Computed values

FrAs4O6I (P6/mmm, hexagonal) by hybrid DFT (HSE06) -> calculated electronic band gap 3.57 eV
CaP6N12H4 (Cmce, orthorhombic) by DFT (r2SCAN) -> elastic stiffness constant C44 63.9 GPa, elastic stiffness constant C55 60.6 GPa, elastic stiffness constant C66 94.4 GPa